First-principles data

Within r2SCAN+rVV10, Ba$_2$Zn$_4$AlGaCd$_2$ (Amm2) is found to have a mean atomic volume of 23.3 Å^3/atom.